HSE predicts that N on O's site in BiCuOSe (P4/nmm) has an acceptor level (0/-) above Ev of 0.00 eV and an acceptor level (0/-) below Ec of 1.13 eV.
HSE predicts that the Al-In pair (Al_Sn–In_Sn) in rutile O₂Sn (remark: Al_Sn–In_Sn(+2) can rearrange into a lower defect; the host may rearrange around Al_Sn–In_Sn(+2); the host may rearrange around Al_Sn–In_Sn(+1)) has a double donor level (2+/+) above Ev of 0.02 eV and a double donor level (2+/+) below Ec of 2.82 eV.
r2SCAN with HSE06 band edges predicts that a Sn interstitial (Snᵢ) in cubic Lu₂O₇Sn₂ (#227) (remark: further charges may be stable) has a transition level (4+/2+) above Ev of 2.45 eV, a transition level (4+/2+) below Ec of 1.97 eV, a double donor level (2+/+) above Ev of 3.75 eV, a double donor level (2+/+) below Ec of 0.67 eV, a donor level (+/0) above Ev of 4.20 eV and a donor level (+/0) below Ec of 0.21 eV.
HSE gives Ca on Hf's site next to Lu on Hf's site in monoclinic HfO2 (P21/c) (remark: the host may rearrange around Ca_Hf–Lu_Hf(0); the host may rearrange around Ca_Hf–Lu_Hf(-1)) an acceptor level (0/-) above Ev of 0.85 eV and an acceptor level (0/-) below Ec of 4.84 eV.
r2SCAN with HSE06 band edges predicts that a Be vacancy (V_Be) in orthorhombic BeCdS₂ (#33) (remark: further charges may be stable) has a transition level (2+/0) above Ev of 0.71 eV, a transition level (2+/0) below Ec of 2.89 eV, a double acceptor level (-/2-) above Ev of 1.52 eV and a double acceptor level (-/2-) below Ec of 2.07 eV.
HSE predicts that Mg on the Ga site (Mg_Ga) in monoclinic GaLa₂N₃ (#15) (remark: further charges may be stable) has an acceptor level (0/-) above Ev of 0.19 eV and an acceptor level (0/-) below Ec of 2.44 eV.
r²SCAN predicts that the F-O pair (F_O–Oᵢ) in beta-Ga₂O₃ (#12) (remark: the host may rearrange around F_O–O_i(+2); the host may rearrange around F_O–O_i(+1)) has a double donor level (2+/+) above Ev of 0.25 eV.
r2SCAN with HSE06 band edges gives Se on the Sb site (Se_Sb) in cubic Pa₃Rh₃Sb₄ (#220) (remark: further charges may be stable) a donor level (+/0) above Ev of 0.89 eV and a donor level (+/0) below Ec of 0.02 eV.